compound & system & method & remark & result \\
\hline
gaseous Al(NCO) & name: (isocyanato)aluminium & CCSD(T)//ωB97X-D3(BJ) & not checked against measurements; more diffuse functions might bind the anion more & adiabatic electron affinity 0.26 eV; anion vertical detachment energy 0.34 eV \\
gaseous MoO2Cl(NH2) & name: amidochlorodioxomolybdenum & ωB97M-V//ωB97X-D3(BJ) & not checked against measurements; a structure keeps a stray imaginary mode & adiabatic electron affinity 1.98 eV; anion vertical detachment energy 2.91 eV \\
gaseous In(OH) & name: hydroxoindium & r2SCAN-D4//ωB97X-D3(BJ) & not checked against measurements; more diffuse functions might bind the anion more & adiabatic electron affinity 0.21 eV; anion vertical detachment energy 0.27 eV \\
gaseous Ru(NMe2)2 & name: bis(dimethylamido)ruthenium & PBE0-D3(BJ)//ωB97X-D3(BJ) & not checked against measurements; a ground state's spin is unsure & adiabatic electron affinity 0.81 eV; anion vertical detachment energy 1.01 eV \\
gaseous PMe2(SMe) & name: (methanethiolato)dimethylphosphine & r2SCAN-D4//ωB97X-D3(BJ) & not checked against measurements; the ion is at best metastable & adiabatic electron affinity -0.34 eV; anion vertical detachment energy 1.05 eV \\
gaseous Mn(CO)3 & name: tricarbonylmanganese & ωB97M-V//ωB97X-D3(BJ) & not checked against measurements; a ground state's spin is unsure; spin-contaminated & adiabatic electron affinity 1.10 eV \\
gaseous Ir(Me-amd)2 & name: bis(N,N'-dimethylacetamidinato)iridium & r2SCAN-D4//ωB97X-D3(BJ) & not checked against measurements; more diffuse functions might bind the anion more & adiabatic electron affinity 0.06 eV; anion vertical detachment energy 0.19 eV \\
gaseous Rh(Me-amd)(cod) & name: (1,5-cyclooctadiene)(N,N'-dimethylacetamidinato)rhodium & r2SCAN-D4//ωB97X-D3(BJ) & not checked against measurements; the ion is at best metastable & adiabatic electron affinity -0.24 eV; anion vertical detachment energy 0.59 eV \\
gaseous Cr(CO)2 & name: dicarbonylchromium & ωB97M-V//ωB97X-D3(BJ) & not checked against measurements; spin-contaminated; a ground state's spin is unsure & adiabatic electron affinity 0.82 eV \\
gaseous C2H5Cl & name: chloroethane & CCSD(T)//ωB97X-D3(BJ) & not checked against measurements & adiabatic electron affinity (the anion is in loosely held pieces) 0.17 eV \\
gaseous WF4(SMe) & name: tetrafluoro(methanethiolato)tungsten & ωB97M-V//ωB97X-D3(BJ) & not checked against measurements; a ground state's spin is unsure & adiabatic electron affinity 1.92 eV \\
gaseous acac & name: the neutral radical of the acetylacetonato ligand & PBE0-D3(BJ)//ωB97X-D3(BJ) & this method's mean absolute error is over its lab check's limit & adiabatic electron affinity 2.69 eV \\